Computed values

Q: What does GGA-PBEsol give for Ba4BiITe2 in I4/mmm?
A: The softest optical mode frequency at q = 0 (negative if unstable) is 36.95 cm⁻¹.

Q: What does r²SCAN give for CdCo2Ge2 in P-3m1?
A: The softest optical mode frequency at q = 0 (negative if unstable) is 110.7 cm⁻¹.